Calculated properties

At the PBEsol ΔSCF on r2SCAN+rVV10 geometries level, a B atom (in BCl2; bonded to 2 Cl, and to O of the surface) of reacted BCl3 (split into BCl2 (on O) and Cl (on Si)) on amorphous SiO2 with 4.1 F per nm² (coverage 0.69 per nm²) (remark: its lab check passed, but had no case like this; one small patch, and a learned potential made the glass; the surface is metastable, as it has a lower form; other products may be lower) shows a BE(B 1s) relative to E_vac of the surface prior to adsorption (single-line experimental calibration) of 199.56 eV.